DFT results

Within DFT (PBEsol), Cd substituting for Mg (CdMg) (12-fold site) in Mg₈YAg₄ [C2/m] (site fraction 1/16) is found to have a density of states within about 0.4 eV of the Fermi level of 0.483 states/eV per atom.
A neutral Sc vacancy (site 2 of 2) in Sc3Te4 [Cmmm] (28-atom cell) was studied in HISS, where its density of states within about 0.4 eV of the Fermi level equals 0.156 states/eV per atom.
A neutral P vacancy (site 4 of 8) in Ta3Nb5P8 [Cm] (32-atom cell) was studied in DFT (r2SCAN), where its density of states within about 0.4 eV of the Fermi level equals 0.308 states/eV per atom.
A neutral vacant N site (VN) (site 1 of 3) in Sc₆N₅ [C2/m] (33-atom supercell) was studied in HISS, where its density of states within about 0.4 eV of the Fermi level equals 0.222 states/eV per atom.
WNi2Ru2 [C2/m] was studied in DFT (PBEsol), where its density of states within about 0.4 eV of the Fermi level equals 1.079 states/eV per atom and its energy of mixing from WNi4 and WRu4 in the I4/m structure equals 48.14 meV/atom.
Within HISS, neutral H in an interstitial position (Hᵢ) in SnGe₄Si₉ [R3m] (42-atom supercell) is found to have a density of states within about 0.4 eV of the Fermi level of 0.072 states/eV per atom.
N substituting for S (NS) in TaSnS₂Se₂ [P-3m1] (site fraction 1/8) was studied in DFT (PBEsol), where its density of states within about 0.4 eV of the Fermi level equals 0.389 states/eV per atom.
A neutral Ca self-interstitial (Caᵢ) in CaPd₂Ga₃ [P6/mmm] (36-atom supercell) was studied in hybrid DFT (HSE06), where its density of states within about 0.4 eV of the Fermi level equals 0.341 states/eV per atom.